Computed values

According to rev-vdW-DF2, Bi1 Ge2 Sb1 Te5 [R3m, #160] ((0001) in-plane biaxial strain of -1%) has an E_strain of 1.679 meV atom⁻¹ and a mean in-plane normal stress in the tension-positive convention of -0.778 GPa.
At the PET-OMat-S (machine-learned potential) level, Al2 C2 Hf3 Sr3 [P-4m2, #115] shows a volume per atom of 22.9 Å3/atom.